crystal  space group  system  expt.  functional  remark  result
alpha-quartz SiO2  -  Te_O, overall spin moment 2 μB when the defect charge is +2, 1 μB when it is +1, metastable arrangement when it is +2  -  r²SCAN  one vibration describes it poorly; from an extrapolated curve; such values missed their lab check  Huang Rhys factor (charge +2, from the geometry of charge +1) 36
zinc-blende GaP  F-43m  Mn on Ga's site, in its lowest form at each charge  GaP (F-43m): defect level above the valence band = 388 meV (for Mn, acceptor)  r²SCAN  not checked against measurements  transition level above valence band (0/-1) 0.27 eV; pressure coefficient of the transition level's height above the valence band (0/-1) 10 meV/GPa; pressure coefficient of the transition level's depth below the conduction band (0/-1) -29 meV/GPa